DFT results

MgRuAs (space group P-62m) by GGA-PBEsol -> density of states within about 0.2 eV of the Fermi level 0.408 states/eV per atom, shear modulus (Hill average) 58.88 GPa, Young's modulus (Hill average) 155.6 GPa, elastic constant C11 248.6 GPa, elastic constant C12 101.0 GPa, elastic constant C13 114.6 GPa
Pd5SnSe2 (space group I4/mmm) by r²SCAN+D3(BJ) -> density 9.348 g/cm³, mean distance to the nearest neighbour 2.575 Å, mean distance from Se to its 4 nearest neighbours 2.496 Å
Ca5Pd4Au (space group P4/mmm) by GGA-PBEsol -> lowest optical phonon at the zone centre (negative if imaginary) 37.70 cm⁻¹
2H-vanadium disulfide (space group P6_3/mmc), sheet, layer count 1 by rev-vdW-DF2 -> cleavage energy 0.41 J/m²
CaMnSb2 (space group P4/nmm), (101) surface, 11.9 Å film by HSE (remark: not the ground state) -> magnetic moment 1.11 μB per atom
Sr2Cu2ScAlN2 (space group Imma) by BLYP (remark: doubtful: it includes the strain energy of another functional's geometry) -> formation energy -0.75 eV per atom
Pt2S3Se, neutral S-on-Se antisite in a sheet, 36-atom cell by GGA-PBEsol (remark: doubtful) -> electron affinity 4.51 eV
(001) monoclinic V7W2Mo2 surface (space group C2/m), slab thickness = 17.1 Å by HSE -> computed band gap 0.00 eV
Ga2Al4N5As (space group Cm), O substituting for N (site 2 of 5), 1 in 10 by r²SCAN -> lattice constant a 18.91 Å, lattice constant b 3.215 Å, lattice constant c 5.080 Å, mean distance from the doped site to its 4 nearest neighbours 2.107 Å, change in volume per atom 4.430 %
orthorhombic SrCu2O3 (space group Cmmm), Bi replacing Cu, substituted fraction x = 1/12 by optPBE-vdW -> density of states within about 0.4 eV of the Fermi level 0.298 states/eV per atom
tetragonal MgHfBi (space group P4/nmm) by r²SCAN -> density of states within about 0.2 eV of the Fermi level 0.308 states/eV per atom
In7As4Sb3 (space group R3), P substituting for As (site 2 of 2), 1 in 8 by HSE -> substitution energy 0.13 eV